Simulation summary

r2SCAN gives an O atom (bonded to 2 In and 1 Ga; 3.33 Å from the defect) at interstitial H (charge -1; as H on metal; nearest metals Zn at 1.7 Å, Zn at 1.8 Å, Zn at 2.8 Å, Zn at 3.0 Å and In at 3.0 Å) in amorphous 1:1:2 indium-gallium-zinc oxide (remark: such values missed their lab check; a learned potential made the glass; usually not the lowest form at this charge) an electric quadrupole coupling constant C_Q of the O-17 nucleus of 4.40 MHz and an electric field gradient asymmetry parameter of 0.66.

B2GP-PLYP-D3(BJ)//ωB97X-D3(BJ) gives the gas-phase dissociative ionization e⁻ + SbCl2(OSiMe3) → SbCl(OSiMe3)⁺ + Cl + 2 e⁻ (remark: not checked against measurements) a 0 K thermochemical threshold energy of 10.87 eV.

harmonic transition-state theory on rev-vdW-DF2 predicts that the reaction CH3CH2OH* + F* → CH3CH2O* + HF* on Pt(111) (remark: this method missed its lab check on barriers; a lower minimum lies just before the saddle) has a base-10 logarithm of the per-site forward rate constant in s⁻¹ at 200 °C and unit coverages of 13.0, a base-10 logarithm of the per-site forward rate constant in s⁻¹ at 300 °C and unit coverages of 13.1 and a base-10 logarithm of the per-site forward rate constant in s⁻¹ at 400 °C and unit coverages of 13.1.

r2SCAN predicts that a Si₂Ge-back-bonded Ge dangling bond near the interface of SiO2 with strain-free Si0.5Ge0.5(001) (0.5 Å into the Si0.5Ge0.5 from interface 2, total charge 0, reaction: Ge• + HCl → Ge-Cl + H) (remark: one path at one site in one model; the released atom ends up bonded, not free; not checked against measurements) has an energy change from the isolated neutral dangling bond and gaseous HCl to the initial state of 0.57 eV and a final-state energy on the reaction path, measured from the unreacted neutral dangling bond and isolated HCl of -0.13 eV.

transition-state theory on ωB97M-V//r2SCAN+rVV10 gives the etch step PF3(g) → F (on 2 Hf) + PF2 (on 1 Hf and 1 O), with the surface's Hf-O parted (PF3 breaking its P-F bond) on bare monoclinic HfO2(001) (1.06 nm² cell) (remark: not checked against measurements; the surface is metastable, as it has a lower form) a log10 of the kinetic constant in s⁻¹ for the adsorbed molecule passing over the barrier at 25 °C of 11.0, a log10 of the kinetic constant in s⁻¹ for the adsorbed molecule passing over the barrier at 250 °C of 11.5 and a log10 of the kinetic constant in s⁻¹ for the adsorbed molecule passing over the barrier at 600 °C of 11.8.

RPBE//rev-vdW-DF2 predicts that the dissociation of adsorbed CH3CH(CH3)OH to adsorbed CH3CH(CH3)O and H on Ru(0001) with 2.5 preadsorbed acetylacetonate ligands per nm² (1.59 nm² cell, acac: acetylacetonate) (remark: the barrier may be too high, as the path starts above the reactants' lowest state; the clean surface's cell may differ in width) has a coverage-induced shift of the transition-state energy from its clean-surface value, both relative to the gas phase of 0.44 eV.

rev-vdW-DF2 gives an ordered monolayer of the carboxylic acid C3H6O2 (R-COOH → RCOO* + H*, R = ethyl, H* on a surface anion) on unpassivated (10-10) face of wurtzite ZnO (4.47 molecules/nm², 3 per cell) (remark: not checked against measurements) an energy change per molecule on reaction of the gas with the uncoated surface (negative if energy is released) of -2.08 eV and a grafting energy per unit area from the vapour onto the ungrafted surface (negative = favourable) of -9.3 eV/nm².

RPBE predicts that P on an Al site at the Al-terminated θ-CuAl2(001)/Ta-terminated WC-type TaN(0001) coincidence interface (1 solute per 1.08 nm², 3:15 surface unit cell match, twist angle 15°, TaN strain 0.1% and -3.7%) (remark: the same calculation in r2SCAN missed its lab check; an idealized interface, with no sites tried inside the TaN; may depend strongly on the coverage; the conductor would break within itself first; the fracture surfaces are metastable) has an effect of solute on work of separation, per solute atom, Rice-Wang (positive = cohesion-enhancing, negative = embrittling), CuAl2-side fracture surface carrying the solute of -1.07 eV.

r2SCAN+rVV10 predicts that tetragonal (P42/nmc) ZrO2 with Pr on 18.8% of the cation sites and compensating vacancies on 4.69% of the O sites (stress-free, one quasi-random Zr26Pr6O61 cell) (remark: the tetragonal cell is distorted, and is tetragonal only on average; nearer to cubic than to tetragonal) has a mean Born charge of praseodymium of 4.16 e, a mean Born charge of zirconium of 5.39 e and a mean Born charge of oxygen of -2.71 e.

rev-vdW-DF2 gives the reaction of 1,5-COD* with O* forming cyclo[CH2CH2CHCHCH2CHCHCH]* and OH* at Rh(100) (cod: 1,5-cyclooctadiene) (remark: not checked against measurements) a reaction energy E_rxn, non-interacting separate adsorbates of -0.57 eV.

r2SCAN+rVV10//rev-vdW-DF2 predicts that the reaction CH3* → CH2* + H* on Si-terminated PtSi(011) (axes b < a < c) precovered with 15.8 Si per nm² (1.58 nm² cell) (remark: the same calculation in rev-vdW-DF2 missed its lab check on clean surfaces' barriers; the surface itself rearranges; the layer rearranges into a lower form than its reference; the barrier may be too high, as the path starts above the reactants' lowest state; the search may have missed a lower arrangement of the layer) has an E_TS − E_IS, with the adsorbed reactant as initial state of 2.38 eV.

HISS predicts that an O vacancy with added 2 F near the interface of amorphous ZrO2 on amorphous Al2O3 (0.1 Å into the amorphous Al2O3 from interface 1) (remark: one site in one model; the defect moves or rebonds away from this site; a lower structure may be missing; a nearby site is lower; a lower state of another sort isn't counted; includes a wider rearrangement of the stack; its depth differs with its charge; not checked against measurements) has a binding energy of 2 F relative to free atoms (positive = bound), in charge state +2 before and after of 4.00 eV and a binding energy against dissociation into 2 free F atoms (positive = bound), at E_F = E_V of amorphous ZrO2 of 4.00 eV.

r2SCAN+rVV10 gives a Cl interstitial defect in GeAsSe (space group Pnna) (remark: this charge state isn't settled) a Bader charge of the Cl atom in charge state 0 of -0.53 e and a Bader charge of the Cl atom in charge state -3 of -0.70 e.

LC-ωPBE-D3(BJ)/SMD//B3LYP-D4 gives H3PO4-mediated Si–O bond hydrolysis in Si(OH)3–OSi(OH)2F (SiO2 cluster model) in water (3 added explicit waters, c(etchant) = 1 mol/L, along the associative path) (remark: this method missed its lab check) an activation free energy at 25 °C (largest rise from the reactants or any earlier minimum) of 64.9 kJ/mol and a per-bond log10 TST rate (rate in s⁻¹) for 1 M etchant at T = 25 °C of 1.4.

optB88-vdW//rev-vdW-DF2 gives the reaction HCl* → Cl* + H* on Al/Rh-terminated RhAl(110) precovered with 6.9 Cl per nm² (1.01 nm² cell) (remark: the same calculation in rev-vdW-DF2 missed its lab check on clean surfaces' barriers) a reverse activation barrier from the separately adsorbed products of 1.14 eV.

scalar-relativistic MP2 gives a single gas-phase pair of neutral Lu atoms (lowest state identified, spin-unrestricted SCF) (remark: unlike r2SCAN's) a net number of unpaired spins at a separation of 1.2 Å of 0.00 and a net number of unpaired spins at a separation of 1.8 Å of 0.00.